Ni3InAl2 in P4/mmm, (1 1 0) surface, film thickness 8.3 Å by r²SCAN+rVV10 → work function 4.74 eV
TaPt, thin (110)-oriented layer, t_film ≈ 9 Å, surface ∥ parent {11-22}_hex by PBEsol → work function 4.53 eV